Computed values

We ran DFT-PBEsol on Y2WMoGe2C (Cm) (under uniaxial strain of -1.5% in the [001] direction) and found that its mean atomic volume is 17.5 Å³/atom.

When LiAg2SbCl6 (R3) is calculated with DFT-r2SCAN, the E_f is -1.03 eV atom⁻¹.

When C2Br3N (Cmc21) (pressure: 3 GPa) is calculated with rVV10, the average electron effective mass is 0.96 m0.

When TaTiCo6 (Pmm2) is calculated with BEEF-vdW, the electronic DOS in a window of about ±0.2 eV centered on the Fermi energy is 1.077 states/eV per atom, the degree of spin polarisation around EF is -53.98 % and the maximum spin magnetic moment on a single atom is 0.990 μ_B.

We ran r²SCAN+rVV10 on Zr3Pt3Ge2Si (P-62m) and found that its E_f is -1.09 eV atom⁻¹.

We ran DFT-r2SCAN on In3Ga2N2As3 (Cm) and found that its electronic DOS in a window of about ±0.2 eV centered on the Fermi energy is 0.050 states/eV per atom.

When Fe3Rh5 (P4/mmm) is calculated with PET-OMat-S (machine-learned potential), the E_f is -0.01 eV atom⁻¹.

We ran DFT-HSE06 on CrTa2CN2 (I4/mmm) (remark: doubtful) and found that its mean atomic volume is 10.5 Å³/atom.

When Nb8AlCo3Mo4 (Pm-3m) is calculated with TPSS, the electronic DOS in a window of about ±0.4 eV centered on the Fermi energy is 0.746 states/eV per atom, the degree of spin polarisation around EF is 17.39 % and the maximum spin magnetic moment on a single atom is 1.045 μ_B.

When Sr4Cd3Ga (Pmm2) is calculated with DFT (LDA), the E_f is -0.36 eV atom⁻¹.

When cubic spinel MgMn2O4 (Fd-3m) is calculated with DFT-r2SCAN, the electronic DOS in a window of about ±0.4 eV centered on the Fermi energy is 0.517 states/eV per atom, the degree of spin polarisation around EF is 99.99 % and the maximum spin magnetic moment on a single atom is 3.821 μ_B.

We ran DFT-PBEsol on Nb2GaSn3 (Fdd2) (at the lattice parameters of Nb2Sn3Pb) and found that its electronic DOS in a window of about ±0.4 eV centered on the Fermi energy is 0.549 states/eV per atom.

We ran DFT-PBEsol on PtTiGeSi (P4mm) and found that its second-order elastic constant C13 is 127.8 GPa, its second-order elastic constant C33 is 295.5 GPa, its second-order elastic constant C44 is 79.57 GPa and its Poisson's ratio (Voigt–Reuss–Hill average) is 0.360.

When Ca4Zr4O11 (Amm2) is calculated with DFT-HSE06, the calculated band-gap energy is 1.06 eV.

We ran DFT-r2SCAN on PtNi3Si2 (P-6m2) (pressure: 3 GPa) and found that its mean atomic volume is 11.7 Å³/atom.

We ran vdW-DF2 on MgSn3S4 (R-3m) and found that its calculated band-gap energy is 0.23 eV.

We ran LAK on Sr3MgFe2O9 (P-3m1) (under biaxial strain of -1.5% in the (0001) plane) and found that its magnetic moment per atom is 0.00 μB/atom.

When Cs2IrF6 (Fm-3m) (+3% biaxial strain parallel to (111), zero out-of-plane strain) is calculated with vdW-DF-C09, the magnetic moment per atom is 0.11 μB/atom.

When RbKCu4Cl4I2 (Pm) is calculated with DFT-PBEsol (remark: doubtful), the hole effective mass (harmonic mean over directions) is 2.390 m0.

We ran DFT-r2SCAN on Ti4Ag3AuHg8 (I4/mmm) and found that its magnetic moment per atom is 0.50 μB/atom.

We ran v2-sregTM on CuZnAlO3 (P3m1) and found that its electronic DOS in a window of about ±0.2 eV centered on the Fermi energy is 0.406 states/eV per atom.

We ran DFT-r2SCAN on Hg2Mg3S4Se (R3m) and found that its mean atomic volume is 24.7 Å³/atom.

When Hf2ZrCo (Cmc21) (under uniaxial strain of -1.6% in the [100] direction) is calculated with DFT-r2SCAN, the maximum first-shell Zr–neighbour separation r_max is 2.557 Å and the mean lateral strain ε_lat is 0.542 %.

We ran DFT-r2SCAN on HfRh4Cu2Si (P4/mmm) and found that its mean atomic volume is 13.6 Å³/atom.